Relaxed structures from a DFT study of interstitial Fe in ScAl7N8 (Cm)

They can include metastable forms and reference structures, such as a clean host or a free molecule. Learned potentials proposed many of the starting structures, and made any amorphous part.

A periodic cell (Al56FeN64Sc8, charge -3, atomic moments summing to 0.5 μB), relaxed in r2SCAN:
129
Lattice="-10.0372 -6.3218 -0.0035 10.0372 -6.3218 0.0035 0.0141 -6.3218 10.9645" pbc="T T T"
N -2.996 -9.477 -0.002
Al 0.016 -9.477 0.025
N 1.976 -9.482 0.009
Al -5.03 -6.321 0.011
N 2.001 -6.306 0.009
Al 5.03 -6.318 0.05
N 6.995 -6.346 0.028
Sc 4.941 -3.161 0.004
Sc -0.073 -0.064 0.032
Sc -0.165 -6.058 0.17
Al -2.492 -11.051 0.932
Al 2.488 -11.085 0.936
Al -7.475 -7.859 0.932
Al -2.439 -7.868 0.937
Al 2.481 -7.85 0.94
N -0.562 -1.788 0.935
N -0.603 -10.984 0.977
Al 7.544 -8.063 0.962
N -0.563 -8.031 0.967
N -5.606 -7.791 1
N 4.371 -7.784 1.006
N -5.684 -4.858 0.989
N 4.385 -4.834 1.005
Al -2.687 -4.749 1.023
Al 2.422 -4.728 0.959
Fe -0.83 -3.651 1.557
N -1.209 -5.583 1.866
Al -0.005 -11.084 2.736
N -8.102 -7.956 2.745
Al 0.021 -7.952 2.741
Al -4.972 -7.866 2.744
N -3.071 -7.881 2.745
Al 0.051 -1.682 2.727
N -3.097 -11.08 2.752
N 1.903 -11.071 2.76
Al 4.873 -11.084 2.784
N 1.935 -7.936 2.76
Al 5.008 -7.896 2.753
N 6.9 -7.873 2.772
Al 5.021 -4.767 2.751
N 2.035 -4.787 2.864
N -3.371 -4.748 2.891
Al 0.155 -4.991 2.975
N -0.64 -9.538 3.534
Al 7.492 -9.528 3.548
N -5.744 -6.364 3.55
Al -2.268 -6.233 3.455
Al -2.467 -12.662 3.639
N -0.539 -12.709 3.635
Al 2.449 -12.68 3.649
Al -2.52 -9.471 3.617
N 4.41 -6.338 3.58
N -0.618 -3.264 3.556
Al -7.443 -9.499 3.684
N -5.525 -9.473 3.666
Al 2.52 -9.486 3.667
N 4.4 -9.458 3.689
Al 2.537 -6.381 3.7
N -0.346 -6.55 3.944
Sc -4.937 -6.309 5.408
N -2.886 -6.311 5.436
Al 0.004 -12.658 5.5
Sc -5.022 -12.639 5.498
N -2.949 -12.637 5.477
N 1.943 -12.648 5.497
N -7.963 -9.469 5.502
Al -4.963 -9.453 5.506
N -3.006 -9.464 5.49
Sc -0.041 -9.451 5.476
N 2.037 -9.485 5.499
Al 5.072 -9.498 5.494
N 7.016 -9.48 5.493
Sc 10.014 -9.477 5.482
N 2.071 -6.328 5.578
Al 0.113 -6.361 5.67
Al -2.463 -14.216 6.416
Al 2.558 -14.217 6.432
N -0.58 -11.158 6.445
Al -2.461 -11.068 6.415
Al 2.548 -11.065 6.411
Al 7.603 -11.088 6.401
Al -7.458 -11.025 6.445
N 4.438 -10.994 6.444
N -5.587 -7.951 6.448
Al -2.442 -7.85 6.415
Al 2.587 -7.937 6.442
N -0.59 -14.121 6.495
N -5.577 -10.938 6.468
N 4.463 -8.017 6.469
N -0.575 -7.823 6.544
N -0.547 -4.827 6.506
Al -4.952 -14.231 8.218
N -3.061 -14.223 8.23
N 1.927 -14.188 8.238
N -8.102 -11.066 8.243
Al 0.029 -11.086 8.215
N 1.953 -11.068 8.226
Al 5.075 -11.068 8.204
N 6.978 -11.06 8.227
Al -4.981 -11.023 8.23
N -3.08 -11.041 8.214
Al -4.986 -7.906 8.221
N -3.083 -7.906 8.219
Al 0.055 -7.868 8.242
N 1.968 -7.881 8.233
Al 0.027 -17.383 8.263
Al 0.012 -14.167 8.273
N -5.688 -9.466 8.979
N -0.514 -9.451 9.019
N 4.465 -9.49 8.974
N -0.617 -6.314 9.039
Al -2.454 -15.801 9.147
N -0.532 -15.793 9.149
Al 2.48 -15.785 9.114
Al 7.53 -12.656 9.135
Al -7.469 -12.635 9.139
N -5.561 -12.634 9.116
Al -2.503 -12.619 9.131
N -0.63 -12.61 9.062
Al -2.444 -9.483 9.147
Al 2.605 -9.472 9.054
Al 2.546 -12.631 9.18
N 4.484 -12.638 9.151
Al 0.26 -9.524 10.752
N -3.124 -12.66 10.926
N -3.158 -9.464 10.869
N 2.194 -9.407 10.882
Sc 4.873 -15.793 10.954
N -8 -12.64 10.95

A periodic cell (Al28FeN32Sc4, charge -1, atomic moments summing to 1.2 μB), relaxed in r2SCAN with forces of up to 0.13 eV/Å left:
65
Lattice="-5.0116 6.3218 5.4805 5.0116 6.3218 -5.4805 -5.0257 6.3218 -5.484" pbc="T T T"
Al 0.034 11.054 -8.288
N -0.471 9.436 -7.572
Al -2.31 9.391 -7.512
Al 2.444 9.462 -7.377
Al -2.443 12.597 -7.3
N -0.539 12.591 -7.299
Al -2.543 15.772 -7.279
Fe -4.093 9.825 -6.272
N -2.92 6.324 -5.469
Sc -5.012 6.447 -5.456
N -2.396 9.448 -5.522
N 2.09 9.444 -5.464
Sc -0.184 9.463 -5.513
Sc -4.95 12.319 -5.519
N -2.851 12.639 -5.474
Al -0.032 12.657 -5.451
Al -5.004 15.748 -5.465
N -3.056 15.788 -5.441
N -5.563 14.187 -4.588
N -5.581 17.307 -4.575
Al -2.378 7.862 -4.538
Al -2.404 11.063 -4.549
Al -2.471 14.199 -4.542
N -0.461 7.744 -4.445
Al 2.268 7.772 -4.448
N -0.474 11.18 -4.43
N -5.925 7.841 -4.311
N -5.947 11.023 -4.278
N -3.103 4.737 -2.756
N 1.978 4.726 -2.792
N -3.126 7.902 -2.772
N -3.107 11.029 -2.753
Al -4.964 14.145 -2.826
Al -0.007 4.788 -2.703
Al -5.045 7.885 -2.702
Al -5.039 11.015 -2.698
N -3.087 14.181 -2.75
Al -0.02 7.867 -2.647
N 1.851 7.852 -2.611
Al -0.019 11.072 -2.644
N -0.66 3.139 -1.883
N -0.707 6.328 -1.917
N -5.659 9.445 -1.878
Al -2.48 9.458 -1.85
N -0.656 12.653 -1.89
Al -2.56 6.309 -1.845
N -0.587 9.467 -1.815
Al -7.455 12.611 -1.817
N -5.55 12.626 -1.802
Al -2.532 12.62 -1.844
N -3.133 6.325 -0.029
N -2.926 9.438 -0.015
Sc -4.997 9.466 0.045
Al -5.016 12.583 0.022
N -3.108 12.563 -0.022
Al -0.895 3.111 0.265
Al -2.413 7.834 0.866
Al -2.436 11.025 0.883
Al -7.496 11.059 0.934
Al -2.748 4.802 1.034
N -5.606 7.816 1.013
N -5.623 11.128 1.008
N -3.021 7.807 2.677
Al -4.967 7.873 2.769
N -3.165 4.726 2.881

A periodic cell (Al28FeN32Sc4, charge -1, atomic moments summing to 2.4 μB), relaxed in r2SCAN with forces of up to 0.24 eV/Å left:
65
Lattice="-5.0116 6.3218 5.4805 5.0116 6.3218 -5.4805 -5.0257 6.3218 -5.484" pbc="T T T"
Al 0.035 11.071 -8.302
N -0.468 9.453 -7.574
Al -2.308 9.401 -7.541
Al 2.408 9.463 -7.369
Al -2.436 12.598 -7.301
N -0.537 12.604 -7.303
Al -2.542 15.775 -7.277
Fe -4.149 9.576 -6.22
Sc -4.978 6.508 -5.494
N -2.402 9.409 -5.54
Sc -0.197 9.453 -5.518
Sc -4.952 12.366 -5.487
N -2.83 12.648 -5.474
Al -4.988 15.773 -5.47
N 2.047 9.454 -5.447
Al -0.048 12.673 -5.446
N -3.041 15.782 -5.438
Al -2.425 11.051 -4.579
N -5.542 14.212 -4.596
N -5.562 17.336 -4.59
Al -2.353 7.825 -4.545
Al -2.451 14.202 -4.527
N -0.445 7.729 -4.429
Al 2.251 7.76 -4.445
N -0.475 11.171 -4.442
N -5.928 7.885 -4.318
N -6.003 11.081 -4.277
N -3.102 4.735 -2.76
N 2.002 4.727 -2.809
N -3.115 7.89 -2.784
N -3.12 11.021 -2.777
Al -4.972 14.155 -2.825
Al 0.037 4.76 -2.691
Al -5.042 7.89 -2.71
Al -5.05 11.022 -2.706
N -3.098 14.184 -2.747
N 1.858 7.849 -2.607
Al -0.01 7.853 -2.635
Al -0.035 11.066 -2.645
Al -2.549 6.297 -1.85
N -0.678 6.295 -1.895
N -5.657 9.452 -1.886
Al -2.478 9.456 -1.867
Al -2.541 12.616 -1.856
N -0.676 12.638 -1.903
N -0.707 3.17 -1.823
N -0.585 9.457 -1.819
Al -7.446 12.617 -1.823
N -5.54 12.629 -1.8
N -3.147 6.345 -0.049
N -2.916 9.449 -0.033
Sc -4.986 9.456 0.047
N -7.889 12.62 0.011
Al -5.016 12.568 0.03
N -3.109 12.562 -0.03
Al -1.019 3.167 0.302
Al -2.396 7.844 0.836
Al -7.48 11.046 0.937
Al -2.412 11.036 0.862
Al -2.811 4.844 1.045
N -5.604 11.107 1.028
N -5.586 7.828 1.06
N -2.968 7.8 2.629
Al -4.923 7.878 2.839
N -3.183 4.728 2.893

A periodic cell (Al56FeN64Sc8, charge -1, atomic moments summing to 1.2 μB), relaxed in r2SCAN:
129
Lattice="-10.0372 -6.3218 -0.0035 10.0372 -6.3218 0.0035 0.0141 -6.3218 10.9645" pbc="T T T"
Sc 0.01 -12.557 0.039
N -2.841 -9.501 0.034
N 6.947 -6.361 0.002
Al -5.009 -6.325 0.011
N -3.099 -6.316 -0.001
Al 5.013 -6.329 0.009
N -2.986 -3.183 0.001
Al 0.021 -3.203 0.03
N 1.991 -3.155 0.008
Al -0.82 -9.511 0.296
Al 2.616 -11.087 0.934
Al 7.555 -7.95 0.93
Al -7.488 -7.897 0.925
Al 2.602 -7.884 0.916
Al -2.444 -4.742 0.92
N -0.554 -4.737 0.942
Al 2.563 -4.737 0.927
N -5.584 -7.841 0.984
N 4.496 -7.763 1.027
N -5.547 -4.898 1.028
N 4.48 -4.8 0.989
N -0.579 -1.669 0.959
Al -2.653 -11.195 1.054
Al -2.649 -7.799 1.06
N -0.832 -11.113 1.185
N -0.859 -7.92 1.229
N 1.912 -11.049 2.728
N -8.1 -7.919 2.737
N 1.92 -7.929 2.732
Al 0.024 -4.754 2.709
N 1.945 -4.739 2.739
Al 0.021 -1.611 2.729
Al 0.004 -11.067 2.811
Al -5.061 -7.892 2.783
Al 0.01 -7.924 2.816
Al 5.079 -7.885 2.753
N 6.987 -7.895 2.771
Al -4.952 -4.778 2.752
N -3.048 -4.775 2.763
Al 4.988 -4.763 2.787
N -3.166 -11.098 2.856
N -3.183 -7.884 2.861
N -0.606 -3.181 3.533
Al 2.484 -12.637 3.627
Al -7.493 -9.493 3.647
N -0.645 -9.501 3.603
Al 2.584 -9.488 3.628
Al 7.552 -9.498 3.638
N -5.68 -6.313 3.553
Al 2.49 -6.345 3.622
N 4.366 -6.343 3.553
Al -2.426 -12.664 3.688
N -0.513 -12.678 3.702
N -5.588 -9.491 3.679
Al -2.535 -9.489 3.677
N 4.511 -9.492 3.656
Al -2.424 -6.324 3.688
N -0.511 -6.315 3.712
N -2.938 -12.657 5.501
Al 0.046 -12.652 5.529
N 1.989 -12.643 5.482
N -7.973 -9.494 5.468
Al -4.975 -9.489 5.508
N -3.026 -9.486 5.527
Sc 0.009 -9.481 5.514
N 2.08 -9.49 5.461
Al 5.061 -9.491 5.504
N 7.025 -9.489 5.502
Sc 10.03 -9.484 5.49
Sc -5.006 -6.314 5.465
N -2.936 -6.317 5.504
Al 0.047 -6.316 5.534
N 1.99 -6.344 5.477
Sc 5.03 -6.346 5.468
Al -2.445 -14.213 6.436
Al 2.573 -14.237 6.386
Al -7.466 -11.08 6.372
Al -2.436 -11.088 6.431
Al 2.555 -11.054 6.416
Al 7.598 -11.082 6.44
N -5.584 -10.994 6.434
N -5.58 -7.987 6.436
Al -2.436 -7.885 6.435
Al 2.555 -7.927 6.419
N -0.567 -14.129 6.485
N -0.558 -11.16 6.478
N 4.438 -10.971 6.463
N 4.436 -8.01 6.465
N -0.559 -7.8 6.494
N -0.559 -4.833 6.492
N -3.104 -14.229 8.232
N 2.003 -14.225 8.185
N -8.035 -11.121 8.169
Al -4.911 -11.084 8.181
N -3.034 -11.071 8.225
N 1.952 -11.081 8.226
Al 5.045 -11.058 8.218
N 6.945 -11.058 8.236
Al -4.911 -7.903 8.184
N -3.023 -7.897 8.233
N 1.951 -7.902 8.235
Al 5.037 -7.92 8.222
Al 0.039 -14.158 8.259
Al -9.96 -11.066 8.253
Al 0.032 -11.07 8.255
Al 0.035 -7.876 8.263
Al 2.76 -15.869 8.945
N -5.45 -9.496 8.913
N -0.639 -12.605 9.031
N 4.411 -9.492 9.032
Al -2.48 -15.801 9.064
N -0.619 -15.804 9.057
Al -7.442 -12.654 9.125
Al 2.61 -12.658 9.119
N 4.522 -12.657 9.112
N -5.532 -12.646 9.124
Al -2.494 -12.644 9.136
Al 7.551 -12.637 9.139
N -0.519 -9.473 9.148
Al 2.516 -9.495 9.124
N -0.6 -6.301 9.063
Al -2.449 -9.489 9.155
Fe 0.97 -15.413 10.163
Sc -4.962 -15.804 10.945
N 2.617 -15.827 10.919
Sc 0.103 -12.918 10.937
N 2.195 -12.599 10.946
Sc 4.886 -15.815 10.964
N -7.928 -12.65 10.957

A periodic cell (Al28FeN32Sc4, atomic moments summing to 2 μB), relaxed in r2SCAN with forces of up to 0.15 eV/Å left:
65
Lattice="-5.0116 6.3218 5.4805 5.0116 6.3218 -5.4805 -5.0257 6.3218 -5.484" pbc="T T T"
Al 0.038 11.064 -8.283
Al -2.299 9.418 -7.533
N -0.466 9.444 -7.55
Al 2.422 9.462 -7.379
Al -2.442 12.597 -7.292
N -0.538 12.594 -7.286
Al -2.54 15.772 -7.282
Fe -4.137 9.647 -6.259
N -2.914 6.33 -5.474
Sc -5.005 6.44 -5.46
N 2.072 9.442 -5.451
N -2.447 9.469 -5.502
Sc -0.164 9.466 -5.505
Sc -4.992 12.435 -5.483
N -2.899 12.61 -5.465
Al -4.997 15.769 -5.469
N -3.052 15.784 -5.444
N -5.572 14.219 -4.575
N -5.581 17.312 -4.567
Al -2.373 7.857 -4.532
Al -2.368 11.081 -4.523
Al -2.475 14.19 -4.545
N -0.463 7.746 -4.447
Al 2.258 7.744 -4.435
N -0.467 11.178 -4.432
N -5.924 7.836 -4.309
N -5.901 11.016 -4.33
N -3.097 4.736 -2.757
N 1.981 4.73 -2.793
N -3.116 7.894 -2.768
N -3.105 11.028 -2.759
Al -4.962 14.154 -2.812
N -3.086 14.182 -2.75
Al 0.017 4.776 -2.737
Al -5.039 7.881 -2.698
Al -5.032 11.017 -2.708
N 1.854 7.846 -2.605
Al -0.015 7.863 -2.647
Al -0.006 11.07 -2.643
Al -2.544 6.302 -1.852
N -0.674 6.298 -1.91
N -5.659 9.451 -1.898
Al -2.477 9.459 -1.851
N -0.651 12.651 -1.895
N -0.672 3.156 -1.846
N -0.58 9.465 -1.818
Al -7.451 12.622 -1.82
N -5.549 12.626 -1.817
Al -2.53 12.618 -1.845
Al -5.017 6.335 0.029
N -3.107 6.331 -0.03
N -2.936 9.446 -0.021
Sc -5.008 9.462 0.028
Al -5.022 12.581 0.012
N -3.113 12.56 -0.027
Al -0.992 3.09 0.277
Al -2.427 7.859 0.865
Al -2.437 11.03 0.874
Al -7.498 11.06 0.928
Al -2.727 4.821 1.037
N -5.609 7.808 1.01
N -5.625 11.123 0.999
N -3.016 7.823 2.672
Al -4.964 7.865 2.763
N -3.147 4.732 2.868

A periodic cell (Al28FeN32Sc4, charge -3, atomic moments summing to 0.3 μB), relaxed in r2SCAN with forces of up to 0.17 eV/Å left:
65
Lattice="-5.0116 6.3218 5.4805 5.0116 6.3218 -5.4805 -5.0257 6.3218 -5.484" pbc="T T T"
Al 0.005 11.063 -8.311
N -0.498 9.442 -7.605
Al -2.366 9.373 -7.528
Al 2.394 9.464 -7.357
Al -2.432 12.601 -7.303
N -0.529 12.606 -7.296
Al -2.544 15.772 -7.271
Fe -4.104 9.805 -6.231
N -2.353 9.413 -5.562
Sc -4.961 6.554 -5.499
Sc -0.234 9.459 -5.528
Sc -4.895 12.25 -5.522
N -2.775 12.7 -5.475
Al -4.986 15.762 -5.47
N 2.041 9.446 -5.446
Al -0.068 12.678 -5.425
N -3.035 15.793 -5.431
Al -2.376 7.854 -4.566
Al -2.48 11.042 -4.61
N -5.532 14.192 -4.62
N -5.547 17.341 -4.618
Al -2.433 14.221 -4.509
N -0.447 7.727 -4.431
Al 2.223 7.781 -4.447
N -0.496 11.179 -4.435
N -5.979 7.84 -4.29
N -6.011 11.044 -4.262
N -3.134 4.741 -2.76
N 2.056 4.757 -2.836
N -3.129 7.898 -2.788
N -3.113 11.025 -2.755
Al -4.991 14.148 -2.844
Al -5.053 7.891 -2.712
Al -5.042 11.003 -2.72
Al -0.044 11.078 -2.652
N -3.118 14.181 -2.748
Al 0.047 4.73 -2.608
Al -0.03 7.849 -2.635
N 1.837 7.857 -2.595
N -0.774 3.156 -1.852
Al -2.566 6.296 -1.851
N -0.719 6.317 -1.908
N -5.657 9.444 -1.864
Al -2.479 9.458 -1.869
Al -2.54 12.625 -1.854
N -0.677 12.647 -1.899
N -0.59 9.463 -1.822
Al -7.441 12.601 -1.828
N -5.539 12.61 -1.801
N -3.162 6.325 -0.049
N -2.902 9.441 -0.032
N -7.865 12.61 0.014
Al -5.026 12.562 0.039
N -3.122 12.565 -0.036
Sc -4.972 9.46 0.069
Al -0.888 3.115 0.261
Al -2.374 7.813 0.824
Al -2.395 11.047 0.853
Al -2.796 4.801 1.031
Al -7.468 11.048 0.959
N -5.564 7.845 1.09
N -5.59 11.104 1.056
N -2.946 7.755 2.608
N -3.19 4.716 2.894
Al -4.896 7.936 2.906

A periodic cell (Al28FeN32Sc4, charge -3, atomic moments summing to 2 μB), relaxed in r2SCAN with forces of up to 0.25 eV/Å left:
65
Lattice="-5.0116 6.3218 5.4805 5.0116 6.3218 -5.4805 -5.0257 6.3218 -5.484" pbc="T T T"
Al 0.023 11.077 -8.326
Al -2.375 9.457 -7.553
N -0.498 9.457 -7.628
Al 2.417 9.457 -7.341
Al -2.419 12.626 -7.321
N -0.52 12.618 -7.305
Al -2.545 15.78 -7.276
Fe -4.157 9.479 -6.172
N -2.333 9.448 -5.598
Sc -4.929 6.631 -5.494
Sc -0.23 9.453 -5.544
Sc -4.923 12.256 -5.491
N -2.797 12.645 -5.479
Al -0.063 12.678 -5.45
Al -4.97 15.774 -5.474
N 2.037 9.463 -5.433
N -3.022 15.776 -5.432
Al -2.443 7.872 -4.589
Al -2.468 11.023 -4.588
N -5.518 14.188 -4.633
N -5.516 17.365 -4.636
Al -2.447 14.195 -4.524
N -0.462 7.732 -4.429
Al 2.167 7.771 -4.44
N -0.46 11.177 -4.432
N -6.055 7.824 -4.259
N -6.095 11.134 -4.233
N 2.078 4.811 -2.882
N -3.11 4.728 -2.753
N -3.094 7.886 -2.762
Al -4.988 14.157 -2.845
N -3.111 14.186 -2.753
Al -5.029 7.907 -2.74
Al -5.028 11.012 -2.743
N -3.088 11.029 -2.749
Al 0.12 4.689 -2.62
Al -0.046 7.833 -2.627
N 1.813 7.868 -2.576
Al -0.055 11.075 -2.626
N -0.677 6.26 -1.892
N -5.649 9.459 -1.886
Al -2.471 9.454 -1.858
N -0.675 12.654 -1.893
N -0.736 3.118 -1.82
Al -2.54 6.281 -1.847
N -0.592 9.452 -1.813
Al -7.43 12.605 -1.84
N -5.529 12.619 -1.814
Al -2.538 12.635 -1.847
N -3.169 6.351 -0.06
N -3.153 12.574 -0.053
N -2.892 9.457 -0.024
N -7.817 12.584 0.002
Al -5.06 12.557 0.037
Sc -4.967 9.456 0.05
Al -0.944 3.168 0.41
Al -2.37 7.826 0.822
Al -2.369 11.084 0.819
Al -2.88 4.835 1.046
Al -7.455 11.035 0.958
N -5.581 7.832 1.061
N -5.575 11.08 1.067
N -2.944 7.782 2.607
Al -4.902 7.9 2.847
N -3.211 4.723 2.916

A periodic cell (Al56FeN64Sc8, charge -3, atomic moments summing to 0.3 μB), relaxed in r2SCAN with forces of up to 0.23 eV/Å left:
129
Lattice="-10.0372 -6.3218 -0.0035 10.0372 -6.3218 0.0035 0.0141 -6.3218 10.9645" pbc="T T T"
N -2.9 -9.49 0.042
Al -5.032 -6.312 0.004
Al 4.963 -6.324 0.002
Al 0.004 -3.181 0.028
Al -0.796 -9.52 0.315
Al 2.526 -7.9 0.84
Al 2.586 -11.066 0.882
Al -7.499 -7.886 0.916
Al 7.555 -7.931 0.908
Al -2.445 -4.733 0.904
N -0.559 -4.716 0.939
Al 2.556 -4.714 0.921
N -0.578 -1.635 0.945
Al -2.711 -11.179 1.048
N -5.591 -7.831 0.987
N 4.453 -7.754 1.019
N -5.561 -4.898 1.031
N 4.478 -4.782 0.995
Al -2.689 -7.797 1.05
N -0.913 -11.121 1.222
N -0.919 -7.901 1.247
N 1.896 -11.042 2.705
N -8.108 -7.909 2.729
N 1.909 -7.919 2.72
Al 5.059 -7.878 2.727
Al -4.959 -4.765 2.738
Al 0.014 -4.74 2.698
N 1.938 -4.726 2.733
Al 0.009 -1.596 2.711
Al -0.014 -11.055 2.8
Al -5.075 -7.878 2.781
Al 0.002 -7.919 2.795
N 6.973 -7.883 2.764
N -3.054 -4.762 2.763
Al 4.971 -4.754 2.788
N -3.193 -11.088 2.873
N -3.205 -7.871 2.873
N -5.69 -6.297 3.548
N 4.355 -6.338 3.544
N -0.607 -3.166 3.543
Al 2.474 -12.62 3.607
Al -7.503 -9.481 3.636
N -0.653 -9.49 3.607
Al 2.569 -9.476 3.602
N 4.502 -9.483 3.648
Al 7.55 -9.484 3.636
Al 2.48 -6.344 3.599
Al -2.428 -12.654 3.679
N -0.519 -12.67 3.707
N -5.602 -9.478 3.666
Al -2.54 -9.478 3.668
Al -2.42 -6.313 3.679
N -0.512 -6.301 3.714
N 2.073 -9.485 5.442
Sc 5.043 -6.354 5.446
Sc -4.99 -6.293 5.447
Sc 0 -15.8 5.512
N -2.926 -12.66 5.498
Al 0.041 -12.655 5.538
N 1.983 -12.631 5.458
N -7.962 -9.486 5.451
Al -4.965 -9.481 5.485
N -3.019 -9.476 5.519
Sc 0.005 -9.473 5.512
Al 5.057 -9.483 5.494
N 7.024 -9.479 5.505
N -2.921 -6.296 5.502
Al 0.044 -6.292 5.546
N 1.985 -6.343 5.45
Al -7.447 -11.084 6.333
Al 2.587 -14.222 6.36
Al -2.44 -11.083 6.427
N -5.56 -10.996 6.389
Al 2.544 -11.049 6.4
N 4.425 -10.961 6.448
N -5.562 -7.972 6.394
Al -2.439 -7.872 6.431
Al 2.543 -7.918 6.401
Al -2.427 -14.209 6.456
N -0.551 -14.127 6.511
N -0.564 -11.152 6.473
Al 7.622 -11.067 6.462
N 4.422 -8.005 6.451
N -0.563 -7.792 6.487
N -0.538 -4.817 6.535
N 2.05 -14.196 8.135
N -7.98 -11.156 8.101
N -3.135 -14.215 8.226
Al -4.929 -11.076 8.159
N -3.046 -11.064 8.214
N 1.941 -11.07 8.205
Al 5.029 -11.053 8.206
N 6.914 -11.053 8.229
Al -4.933 -7.898 8.163
N -3.039 -7.891 8.221
N 1.942 -7.899 8.217
Al 5.022 -7.912 8.208
Al 0.076 -14.192 8.333
Al 0.022 -11.074 8.257
Al 0.023 -7.862 8.262
Al 0.132 -17.332 8.374
Al 2.703 -15.877 8.931
N -5.475 -9.49 8.863
N -0.654 -12.595 9.024
N 4.389 -9.485 9.011
N -0.631 -6.308 9.046
Al -2.517 -15.792 9.073
N -0.71 -15.782 9.067
Al 2.599 -12.658 9.103
Al -7.441 -12.646 9.108
N -5.533 -12.645 9.109
Al -2.499 -12.64 9.135
N 4.515 -12.646 9.092
Al 7.532 -12.627 9.138
Al -2.465 -9.481 9.15
N -0.529 -9.467 9.136
Al 2.495 -9.489 9.11
Fe 0.936 -15.417 10.186
Sc -4.995 -15.791 10.935
N 2.67 -15.839 10.857
Sc 4.829 -15.809 10.936
Sc 0.133 -12.984 10.92
N -7.899 -12.664 10.939
N 2.232 -12.541 10.923
Sc 0.043 -18.772 10.963
N 6.916 -12.673 10.958
N -3.112 -12.626 10.956
N -2.982 -9.493 10.956
N 2.002 -9.46 10.963

A periodic cell (Al28FeN32Sc4, charge +1, net moment 3 μB), relaxed in HSE06:
65
Lattice="-5.0116 6.3218 5.4805 5.0116 6.3218 -5.4805 -5.0257 6.3218 -5.484" pbc="T T T"
Al -0.049 11.087 -8.162
N -0.611 9.455 -7.411
Al -2.506 9.456 -7.306
Al -2.445 12.651 -7.296
N -0.534 12.655 -7.287
Al 0.065 6.333 -5.457
N 1.982 6.336 -5.488
Al -4.985 9.455 -5.46
N -3.033 9.455 -5.466
Sc 0.018 9.456 -5.476
N 2.079 9.456 -5.493
N -2.923 12.626 -5.485
Sc -4.997 12.672 -5.471
Sc -4.997 18.881 -5.471
Al -2.456 7.859 -4.568
Al -2.456 11.051 -4.568
Al -2.277 14.106 -4.561
N -0.578 7.799 -4.505
N -5.588 7.936 -4.537
Al 2.57 7.903 -4.546
N -5.588 10.974 -4.537
N -0.578 11.112 -4.504
N -5.716 14.277 -4.456
N -5.715 17.277 -4.455
Fe -4.043 15.78 -4.132
N -3.082 4.694 -2.768
N -3.094 7.846 -2.775
Al -4.982 7.88 -2.78
Al -4.982 11.03 -2.78
N -3.094 11.066 -2.775
N -3.083 14.217 -2.769
Al 0.059 4.748 -2.677
N 1.95 4.743 -2.668
Al 0.024 7.866 -2.741
N 1.944 7.883 -2.725
Al 0.024 11.045 -2.741
Al -5.06 14.146 -2.683
N -5.547 9.455 -2.006
Al -2.576 9.456 -1.981
Al -2.501 6.29 -1.856
N -0.62 6.313 -1.909
Al -7.446 9.455 -1.852
N -0.645 9.455 -1.905
Al -2.501 12.621 -1.855
N -0.62 12.598 -1.908
Al -2.415 3.133 -1.821
N -0.513 3.134 -1.827
Al -7.456 12.581 -1.817
N -5.546 12.578 -1.807
Al -0.88 9.455 -0.072
Al -4.947 6.255 0.024
N -3.029 6.252 -0.008
N -7.497 9.455 0.025
Sc -5.12 9.455 -0.019
N -2.862 9.454 -0.036
N -7.934 12.606 -0.006
Al -2.442 4.686 0.936
Al -7.288 11.127 0.919
N -5.425 7.734 1.021
Al -2.598 7.801 0.994
Al -2.597 11.108 0.992
N -5.425 11.177 1.021
N -3.068 4.705 2.756
Al -4.953 7.84 2.804
N -3.062 7.846 2.814

A periodic cell (Al28FeN32Sc4, net moment 2 μB), relaxed in HSE06 with forces of up to 0.13 eV/Å left:
65
Lattice="-5.0116 6.3218 5.4805 5.0116 6.3218 -5.4805 -5.0257 6.3218 -5.484" pbc="T T T"
Al 0.043 11.075 -8.293
Al -2.277 9.453 -7.539
N -0.445 9.457 -7.539
Al 2.431 9.457 -7.383
Al -2.447 12.602 -7.296
N -0.542 12.596 -7.285
Al -2.54 15.779 -7.283
Fe -4.146 9.476 -6.296
N -2.924 6.325 -5.468
Sc -5.007 6.46 -5.472
N -2.445 9.459 -5.524
Sc -0.151 9.459 -5.498
Sc -5.009 12.45 -5.476
N -2.924 12.59 -5.47
Al -4.999 15.777 -5.469
N 2.087 9.457 -5.447
N -3.052 15.777 -5.443
N -5.569 14.222 -4.578
Al -2.48 14.176 -4.553
N -5.57 17.332 -4.579
Al -2.369 7.853 -4.532
Al -2.367 11.065 -4.532
N -0.46 7.75 -4.445
Al 2.27 7.75 -4.429
N -0.46 11.167 -4.445
N -5.913 7.854 -4.314
N -5.912 11.053 -4.316
N -3.091 4.734 -2.757
N 1.993 4.742 -2.803
N -3.117 7.89 -2.77
N -3.116 11.025 -2.769
Al -4.966 14.161 -2.812
N -3.089 14.18 -2.756
Al 0.03 4.759 -2.731
Al -5.044 7.887 -2.694
Al -5.044 11.022 -2.694
Al -0.021 7.851 -2.643
N 1.849 7.852 -2.601
Al -0.018 11.067 -2.645
Al -2.541 6.301 -1.852
N -0.665 6.279 -1.895
N -5.656 9.455 -1.881
Al -2.48 9.457 -1.858
Al -2.538 12.614 -1.851
N -0.662 12.639 -1.892
N -0.666 3.137 -1.847
N -0.582 9.46 -1.817
Al -7.456 12.633 -1.813
N -5.551 12.637 -1.808
Al -5.022 6.339 0.026
N -3.112 6.343 -0.028
Sc -5.005 9.457 0.034
N -2.94 9.456 -0.028
Al -5.022 12.579 0.023
N -3.111 12.57 -0.028
Al -0.98 3.13 0.305
Al -2.426 7.874 0.867
Al -2.427 11.038 0.868
Al -7.493 11.058 0.926
N -5.614 7.807 1.006
N -5.615 11.11 1.002
Al -2.74 4.842 1.051
N -3.016 7.845 2.677
Al -4.977 7.839 2.753
N -3.16 4.74 2.879
